Crystal	Functional	net magnetic moment μ [Bohr magnetons per atom]
Td-IrTaTe4	r²SCAN+D4	0.00